We ran r2SCAN+SOC on hole-type charge carriers in Ba₂TiS₄ [Pnma, No. 62] and found that its thermopower at 300 K for a doping level of 1e+18 cm⁻³ is 556 μV K⁻¹, its thermopower at 300 K for a doping level of 1e+19 cm⁻³ is 361 μV K⁻¹, its thermopower at 300 K for a doping level of 1e+20 cm⁻³ is 195 μV K⁻¹ and its thermopower at 300 K for a doping level of 1e+21 cm⁻³ is 95 μV K⁻¹. We ran r2SCAN+SOC on electron carriers in Ba₂NdNbO₆ [Fm3̄m, No. 225] and found that its thermopower at 300 K for a doping level of 1e+18 cm⁻³ is -669 μV K⁻¹, its thermopower at 300 K for a doping level of 1e+19 cm⁻³ is -471 μV K⁻¹, its thermopower at 300 K for a doping level of 1e+20 cm⁻³ is -273 μV K⁻¹ and its thermopower at 300 K for a doping level of 1e+21 cm⁻³ is -86 μV K⁻¹. We ran HSE06+SOC on hole-type charge carriers in SrCaSn₂Te₄ [P2/m, No. 10] and found that its thermopower at 300 K for a doping level of 1e+18 cm⁻³ is 324 μV K⁻¹, its thermopower at 300 K for a doping level of 1e+19 cm⁻³ is 149 μV K⁻¹, its thermopower at 300 K for a doping level of 1e+20 cm⁻³ is 62 μV K⁻¹ and its thermopower at 300 K for a doping level of 1e+21 cm⁻³ is 35 μV K⁻¹. When electrons in Y4Te2SeS4 [C2/m] is calculated with r2SCAN+SOC, the thermopower at 300 K for a doping level of 1e+18 cm⁻³ is -593 μV K⁻¹, the thermopower at 300 K for a doping level of 1e+19 cm⁻³ is -399 μV K⁻¹, the thermopower at 300 K for a doping level of 1e+20 cm⁻³ is -231 μV K⁻¹ and the thermopower at 300 K for a doping level of 1e+21 cm⁻³ is -77 μV K⁻¹. When holes in FeSi-type RuSi [P213] is calculated with r2SCAN+SOC (remark: The undoped crystal's own electrons and holes change the coefficient by 10 μV/K or more up to 10¹⁹ per cm³ at 300 K, up to 10²¹ at 600 K and up to 10²¹ at 900 K, and the second set's often at heavier doping and lower temperature too. Those values, of which some even have their sign reversed, hang on the gap, and on giving electrons and holes the same relaxation time. HSE06 gives these bands a gap of 0.64 eV), the thermopower at 300 K for a doping level of 1e+18 cm⁻³ is -84 μV K⁻¹, the thermopower at 300 K for a doping level of 1e+19 cm⁻³ is 160 μV K⁻¹, the thermopower at 300 K for a doping level of 1e+20 cm⁻³ is 278 μV K⁻¹ and the thermopower at 300 K for a doping level of 1e+21 cm⁻³ is 131 μV K⁻¹. We ran HSE06+SOC on electrons in BaRh2Ge2 [I4/mmm] and found that its thermopower at 300 K for a doping level of 1e+18 cm⁻³ is 1 μV K⁻¹, its thermopower at 300 K for a doping level of 1e+19 cm⁻³ is 1 μV K⁻¹, its thermopower at 300 K for a doping level of 1e+20 cm⁻³ is 1 μV K⁻¹ and its thermopower at 300 K for a doping level of 1e+21 cm⁻³ is 0 μV K⁻¹. We ran r2SCAN+SOC on hole-type charge carriers in Ba₄ZrN₄ [P1̄, No. 2] (remark: The undoped crystal's own electrons and holes change the coefficient by 10 μV/K or more up to 10¹⁸ per cm³ at 900 K, and the second set's often at heavier doping and lower temperature too. Those values hang on the gap, and on giving electrons and holes the same relaxation time. r2SCAN usually makes a gap too narrow. HSE06 gives these bands a gap of 1.84 eV) and found that its thermopower at 300 K for a doping level of 1e+18 cm⁻³ is 548 μV K⁻¹, its thermopower at 300 K for a doping level of 1e+19 cm⁻³ is 351 μV K⁻¹, its thermopower at 300 K for a doping level of 1e+20 cm⁻³ is 171 μV K⁻¹ and its thermopower at 300 K for a doping level of 1e+21 cm⁻³ is 60 μV K⁻¹. When electron carriers in BaAgRhF₆ [P312, No. 149] is calculated with r2SCAN+SOC (remark: The electrons are so heavy that they may hop rather than move in bands, which the calculation assumes), the thermopower at 300 K for a doping level of 1e+18 cm⁻³ is -754 μV K⁻¹, the thermopower at 300 K for a doping level of 1e+19 cm⁻³ is -555 μV K⁻¹, the thermopower at 300 K for a doping level of 1e+20 cm⁻³ is -359 μV K⁻¹ and the thermopower at 300 K for a doping level of 1e+21 cm⁻³ is -174 μV K⁻¹. We ran HSE06+SOC on hole-type charge carriers in SrYCuTe₃ [Cmcm, No. 63] and found that its thermopower at 300 K for a doping level of 1e+18 cm⁻³ is 375 μV K⁻¹, its thermopower at 300 K for a doping level of 1e+19 cm⁻³ is 194 μV K⁻¹, its thermopower at 300 K for a doping level of 1e+20 cm⁻³ is 86 μV K⁻¹ and its thermopower at 300 K for a doping level of 1e+21 cm⁻³ is 22 μV K⁻¹. When hole-type charge carriers in As₂O₅ [P4₁2₁2, No. 92] is calculated with HSE06+SOC (remark: The holes are so heavy that they may hop rather than move in bands, which the calculation assumes), the thermopower at 300 K for a doping level of 1e+18 cm⁻³ is 680 μV K⁻¹, the thermopower at 300 K for a doping level of 1e+19 cm⁻³ is 482 μV K⁻¹, the thermopower at 300 K for a doping level of 1e+20 cm⁻³ is 287 μV K⁻¹ and the thermopower at 300 K for a doping level of 1e+21 cm⁻³ is 117 μV K⁻¹. We ran HSE06+SOC on hole-type charge carriers in Ba₂GaSbO [P2₁/m, No. 11] and found that its thermopower at 300 K for a doping level of 1e+18 cm⁻³ is 510 μV K⁻¹, its thermopower at 300 K for a doping level of 1e+19 cm⁻³ is 314 μV K⁻¹, its thermopower at 300 K for a doping level of 1e+20 cm⁻³ is 133 μV K⁻¹ and its thermopower at 300 K for a doping level of 1e+21 cm⁻³ is 24 μV K⁻¹. We ran r2SCAN+SOC on hole-type charge carriers in Ca₄GeP₄ [P4₂/nmc, No. 137] (remark: The undoped crystal's own electrons and holes change the coefficient by 10 μV/K or more up to 10¹⁹ per cm³ at 600 K and up to 10²⁰ at 900 K, and the second set's often at heavier doping and lower temperature too. Those values, of which some even have their sign reversed, hang on the gap, and on giving electrons and holes the same relaxation time. r2SCAN usually makes a gap too narrow. HSE06 gives these bands a gap of 0.79 eV) and found that its thermopower at 300 K for a doping level of 1e+18 cm⁻³ is 569 μV K⁻¹, its thermopower at 300 K for a doping level of 1e+19 cm⁻³ is 372 μV K⁻¹, its thermopower at 300 K for a doping level of 1e+20 cm⁻³ is 188 μV K⁻¹ and its thermopower at 300 K for a doping level of 1e+21 cm⁻³ is 58 μV K⁻¹. When hole-type charge carriers in Hg₂ZnS₃ [P3m1, No. 156] is calculated with r2SCAN+SOC (remark: The undoped crystal's own electrons and holes change the coefficient by 10 μV/K or more up to 10¹⁹ per cm³ at 600 K and up to 10¹⁹ at 900 K, and the second set's often at heavier doping and lower temperature too. Those values, of which some even have their sign reversed, hang on the gap, and on giving electrons and holes the same relaxation time. r2SCAN usually makes a gap too narrow. HSE06 gives these bands a gap of 0.97 eV), the thermopower at 300 K for a doping level of 1e+18 cm⁻³ is 552 μV K⁻¹, the thermopower at 300 K for a doping level of 1e+19 cm⁻³ is 356 μV K⁻¹, the thermopower at 300 K for a doping level of 1e+20 cm⁻³ is 171 μV K⁻¹ and the thermopower at 300 K for a doping level of 1e+21 cm⁻³ is 40 μV K⁻¹. When hole-type charge carriers in Y₂MgZrO₆ [P2₁/c, No. 14] is calculated with HSE06+SOC, the thermopower at 300 K for a doping level of 1e+18 cm⁻³ is 641 μV K⁻¹, the thermopower at 300 K for a doping level of 1e+19 cm⁻³ is 444 μV K⁻¹, the thermopower at 300 K for a doping level of 1e+20 cm⁻³ is 254 μV K⁻¹ and the thermopower at 300 K for a doping level of 1e+21 cm⁻³ is 105 μV K⁻¹. When holes in Al3BN4 [Cm] is calculated with r2SCAN+SOC, the thermopower at 300 K for a doping level of 1e+18 cm⁻³ is 611 μV K⁻¹, the thermopower at 300 K for a doping level of 1e+19 cm⁻³ is 414 μV K⁻¹, the thermopower at 300 K for a doping level of 1e+20 cm⁻³ is 231 μV K⁻¹ and the thermopower at 300 K for a doping level of 1e+21 cm⁻³ is 97 μV K⁻¹. When electron carriers in Cd₂Os(CN)₆ [P3̄1m, No. 162] is calculated with r2SCAN+SOC, the thermopower at 300 K for a doping level of 1e+18 cm⁻³ is -446 μV K⁻¹, the thermopower at 300 K for a doping level of 1e+19 cm⁻³ is -253 μV K⁻¹, the thermopower at 300 K for a doping level of 1e+20 cm⁻³ is -96 μV K⁻¹ and the thermopower at 300 K for a doping level of 1e+21 cm⁻³ is -71 μV K⁻¹. When holes in La3Ga5SiO14 [P3] is calculated with HSE06+SOC (remark: The holes are so heavy that they may hop rather than move in bands, which the calculation assumes), the thermopower at 300 K for a doping level of 1e+18 cm⁻³ is 756 μV K⁻¹, the thermopower at 300 K for a doping level of 1e+19 cm⁻³ is 557 μV K⁻¹, the thermopower at 300 K for a doping level of 1e+20 cm⁻³ is 358 μV K⁻¹ and the thermopower at 300 K for a doping level of 1e+21 cm⁻³ is 159 μV K⁻¹. When hole-type charge carriers in Ca₄In₂N [I4₁/amd, No. 141] is calculated with r2SCAN+SOC (remark: The undoped crystal's own electrons and holes change the coefficient by 10 μV/K or more up to 10²⁰ per cm³ at 300 K, up to 10²¹ at 600 K and up to 10²¹ at 900 K, and the second set's often at heavier doping and lower temperature too. Those values hang on the overlap, and on giving electrons and holes the same relaxation time. r2SCAN can close a real gap. HSE06 gives these bands no gap), the thermopower at 300 K for a doping level of 1e+18 cm⁻³ is 12 μV K⁻¹, the thermopower at 300 K for a doping level of 1e+19 cm⁻³ is 12 μV K⁻¹, the thermopower at 300 K for a doping level of 1e+20 cm⁻³ is 13 μV K⁻¹ and the thermopower at 300 K for a doping level of 1e+21 cm⁻³ is 14 μV K⁻¹. When electron carriers in Cu₂MgSiTe₄ [I4̄2m, No. 121] is calculated with r2SCAN+SOC (remark: The undoped crystal's own electrons and holes change the coefficient by 10 μV/K or more up to 10¹⁸ per cm³ at 900 K, and the second set's often at heavier doping and lower temperature too. Those values hang on the gap, and on giving electrons and holes the same relaxation time. r2SCAN usually makes a gap too narrow. HSE06 gives these bands a gap of 1.37 eV), the thermopower at 300 K for a doping level of 1e+18 cm⁻³ is -436 μV K⁻¹, the thermopower at 300 K for a doping level of 1e+19 cm⁻³ is -244 μV K⁻¹, the thermopower at 300 K for a doping level of 1e+20 cm⁻³ is -96 μV K⁻¹ and the thermopower at 300 K for a doping level of 1e+21 cm⁻³ is -51 μV K⁻¹. When holes in C6H12Cl2GeSe2 [Cmc21] is calculated with HSE06+SOC, the thermopower at 300 K for a doping level of 1e+18 cm⁻³ is 668 μV K⁻¹, the thermopower at 300 K for a doping level of 1e+19 cm⁻³ is 469 μV K⁻¹, the thermopower at 300 K for a doping level of 1e+20 cm⁻³ is 271 μV K⁻¹ and the thermopower at 300 K for a doping level of 1e+21 cm⁻³ is 71 μV K⁻¹. When electron carriers in ZrP₂Se₆ [R3, No. 146] is calculated with r2SCAN+SOC, the thermopower at 300 K for a doping level of 1e+18 cm⁻³ is -659 μV K⁻¹, the thermopower at 300 K for a doping level of 1e+19 cm⁻³ is -462 μV K⁻¹, the thermopower at 300 K for a doping level of 1e+20 cm⁻³ is -269 μV K⁻¹ and the thermopower at 300 K for a doping level of 1e+21 cm⁻³ is -101 μV K⁻¹. When holes in Na2PtC2 [P-3m1] is calculated with HSE06+SOC, the thermopower at 300 K for a doping level of 1e+18 cm⁻³ is 592 μV K⁻¹, the thermopower at 300 K for a doping level of 1e+19 cm⁻³ is 396 μV K⁻¹, the thermopower at 300 K for a doping level of 1e+20 cm⁻³ is 215 μV K⁻¹ and the thermopower at 300 K for a doping level of 1e+21 cm⁻³ is 92 μV K⁻¹. We ran r2SCAN+SOC on hole-type charge carriers in Ag₃AsO₄ [C2/c, No. 15] (remark: The undoped crystal's own electrons and holes change the coefficient by 10 μV/K or more up to 10¹⁹ per cm³ at 600 K and up to 10²⁰ at 900 K, and the second set's often at heavier doping and lower temperature too. Those values, of which some even have their sign reversed, hang on the gap, and on giving electrons and holes the same relaxation time. r2SCAN usually makes a gap too narrow. HSE06 gives these bands a gap of 1.28 eV) and found that its thermopower at 300 K for a doping level of 1e+18 cm⁻³ is 630 μV K⁻¹, its thermopower at 300 K for a doping level of 1e+19 cm⁻³ is 441 μV K⁻¹, its thermopower at 300 K for a doping level of 1e+20 cm⁻³ is 249 μV K⁻¹ and its thermopower at 300 K for a doping level of 1e+21 cm⁻³ is 86 μV K⁻¹. When electron carriers in SrIrP [P2₁3, No. 198] is calculated with r2SCAN+SOC (remark: The undoped crystal's own electrons and holes change the coefficient by 10 μV/K or more up to 10²¹ per cm³ at 300 K, up to 10²¹ at 600 K and up to 10²¹ at 900 K, and the second set's often at heavier doping and lower temperature too. Those values, of which some even have their sign reversed, hang on the overlap, and on giving electrons and holes the same relaxation time. r2SCAN can close a real gap. HSE06 gives these bands no gap), the thermopower at 300 K for a doping level of 1e+18 cm⁻³ is 3 μV K⁻¹, the thermopower at 300 K for a doping level of 1e+19 cm⁻³ is 3 μV K⁻¹, the thermopower at 300 K for a doping level of 1e+20 cm⁻³ is 3 μV K⁻¹ and the thermopower at 300 K for a doping level of 1e+21 cm⁻³ is 3 μV K⁻¹.